Calculated properties

formula; system; functional; bond length from Ag to the ligand's ring N [Å]; bond length from Ag to hydroxide [Å]
[Ag(CH2N5)(OH)]⁻ dissolved in water; "linear, singlet, ligand bound by 1 ring N; ligand, in any protonation state: 5-aminotetrazolate"; B3LYP-D4/C-PCM with no outer waters; 2.085; 2.072